First-principles data

Calculations on monoclinic Cd4Zn3HgSe4Te4 in Cm, #8 with r2SCAN (remark: doubtful: it includes the strain energy of another functional's geometry) yield an alloy formation enthalpy from the R3m parent compounds CdZnSeTe and CdHgSeTe of -3.410 meV/atom.

With OFR2, we obtain for monoclinic Cd2ZnHgSe2Te2 in Cm, #8 (remark: doubtful: it includes the strain energy of another functional's geometry) an alloy formation enthalpy from the R3m parent compounds CdZnSeTe and CdHgSeTe of -2.148 meV/atom.